Calculated properties

Compound & Space group & Theory & Result \\
\hline
C11H17CoNO7S2 & C2/c, No. 15 & r2SCAN+rVV10 & density-of-states mass of conduction electrons 11 m_0; effective density of states in the conduction band at room temperature 9.3e+20 cm⁻³; gap to the next-higher conduction band in the same spin channel 0.00 eV; energy offset to the CBM of the other spin channel 0.21 eV; hole density-of-states effective mass 19 m_0; effective density of states for holes at room temperature 2.2e+21 cm⁻³ \\
Cs$_3$YBi$_2$S$_6$ & C2/m & r2SCAN+rVV10 & occupation n_3p per S atom 4.9; DOS-weighted average of E − E$_{VBM}$ over occupied S 3p states -1.67 eV \\
MgCrO$_3$ & P-1 & r2SCAN+U shifted to the HSE06 gap & long-wavelength limit of the optical refractive index n$_∞$ 2.24; ε$_∞$ 5.00; n(589 nm) 2.41; Δn (long-wavelength limit) 0.345; birefringence at 589 nm 0.473; energy at which direct absorption first reaches 1 per micrometre 2.44 eV \\
LiLaBiH & P4/nmm & r2SCAN meta-GGA & electric field gradient V$_{zz}$ at Li -0.037 ×10²¹ V/m²; EFG asymmetry parameter η at the Li site 0.00; Li quadrupolar coupling constant C$_Q$ (absolute value) 0.035 MHz; highest-frequency Li NQR line 0.018 MHz; electric field gradient V$_{zz}$ at La 6.80 ×10²¹ V/m²; EFG asymmetry parameter η at the La site 0.00 \\